Calculated properties

formula & system & method & remark & lower end of the band's harmonic frequency range [cm^-1] & highest harmonic normal-mode frequency within the band [cm^-1] \\
\hline
α-cristobalite SiO$_2$(101) with a single-silanol density of 4.9 nm⁻² & band of the C-C stretch of CH3 bonded to C (mixed with the rock of CH3 bonded to C; the higher in wavenumber of 2 such; 3 modes per cell) at the reacting site after the step O-H* + Hf(OiPr)4 → O-Hf(OiPr)3* + iPrOH, computational cell 1.6 nm² in area & r2SCAN+rVV10 & such values missed their lab check in r2SCAN+rVV10; the product may have lower forms & 1147 & 1156 \\